SiMeCl3 adsorbed on TiN(111), with a full layer of NH in the places of the next N, coverage 1.08 per nm², intact by r2SCAN+rVV10 (remark: not checked against measurements; an idealized termination) -> energy of adsorption, negative when adsorption is favorable -0.46 eV
solid Al2(C7H17N2)2H4 (C7H17N2 has SMILES CN(C)CC(C)(C)C[NH-]), molecular solid, space group: P21/c, formula units per primitive cell: 2, packing: hypothetical, from the Ga analog by rev-vdW-DF2 -> D_calc 1.079 g cm⁻³, unique-axis lattice constant 6.078 angstrom